Simulation summary

| Formula | Theory | Remark | Result |
|---|---|---|---|
| cyclo[CH(O)CHCHCHCH](ads) + O(ads) → cyclo[CCHCH(O)CHCH](ads) + OH(ads) on Ru(101̄1) | harmonic transition-state theory on rev-vdW-DF2 | this method missed its lab check on barriers | base-10 logarithm of the per-site forward rate constant in s⁻¹ at 200 °C and unit coverages -2.1; base-10 logarithm of the per-site forward rate constant in s⁻¹ at 300 °C and unit coverages 0.6; base-10 logarithm of the per-site forward rate constant in s⁻¹ at 400 °C and unit coverages 2.5; base-10 logarithm of the per-site reverse rate constant in s⁻¹ at 300 °C and unit coverages 4.7 |
| reaction Zn(N(CH3)2)(C2H5)* → Zn(N(CH3)2)* + C2H5* on Mo(110) | harmonic transition-state theory on RPBE//rev-vdW-DF2 | - | log10(kf/s⁻¹) at 200 °C 4.9; log10(kf/s⁻¹) at 300 °C 6.1; log10(kf/s⁻¹) at 400 °C 6.9; base-10 logarithm of the per-site reverse rate constant in s⁻¹ at 300 °C and unit coverages 5.6; log10 of the fraction of gas-phase collisions with the surface that lead to reaction at 300 °C -0.2 |